interstitial S at an asymmetric Σ75 (3 -4 0)/(2 -11 10) GB in fcc Cu, 52.2° (number 45 of 62 candidate sites, most stable first, ranked by a machine-learned force field, solute areal density 1.04 nm⁻²) was studied in RPBE (remark: not checked against measurements; the solute changed the boundary's structure), where its segregation energy vs. lowest-energy bulk site in Cu (E_seg < 0: bound) equals -0.21 eV.